Calculated properties

When Fe₅Pt₃ [I4/mmm, tetragonal] (at the lattice parameters of Fe₅Co₃) is calculated with PBEsol+SOC, the DOS within ~0.2 eV of EF is 1.360 states/eV per atom, the largest local spin magnetic moment μ_spin is 2.492 Bohr magnetons and the magnitude of the largest atomic orbital magnetic moment is 0.080 Bohr magnetons.